According to DFT (LDA), K$_{2}$SnCl$_{6}$ [Fm-3m] (+1.2% strain applied along the [110] axis) has an energy relative to the unstrained cell of 0.144 meV/atom and a uniaxial stress, positive in tension of 0.323 GPa.

At the DFT-PBEsol level, zinc-blende AlP (under biaxial strain of +3% in the (111) plane) shows a lowest optical phonon at the zone centre (negative if imaginary) of 405.3 cm⁻¹, a mean electronic relative permittivity of 8.466, a long-wavelength refractive index (mean over directions) of 2.910 and a birefringence (extraordinary less ordinary index) of -0.053. In the lab, unstrained AlP (cubic, F-43m) shows an electronic permittivity of 7.4. In the lab, unstrained AlP (zincblende, F-43m) shows a refractive index of 3 (300 K).

According to DFT-PBE, Sc$_{2}$InGaO$_{6}$ [P-3m1] has an electron effective mass of 0.29 m_e.

At the DFT-PBEsol level, CaMnBi2 [I-4m2] (+4.5% uniaxial strain along [100], other dimensions held) (remark: doubtful) shows a density of states within about 0.2 eV of the Fermi level of 0.273 states/eV per atom.

At the revTPSS level, AgCuSn [I4/mmm] shows a density of states within about 0.2 eV of the Fermi level of 0.320 states/eV per atom.

At the AM05 level, InSc$_{2}$AlN$_{4}$ [I-4m2] shows a volume of 11.0 Å³/atom.

According to DFT-PBEsol, ThLa [Pm-3m] has a volume of 31.8 Å³/atom.

At the HSE06@PBE level, tetragonal BiOI [P4/nmm] (+1.6% biaxial strain in the (001) plane, other dimensions held) shows a theoretical smallest direct gap of 2.382 eV. As measured, unstrained BiOI (P4/nmm) has a smallest direct gap of 1.94 eV (298 K, optical absorption).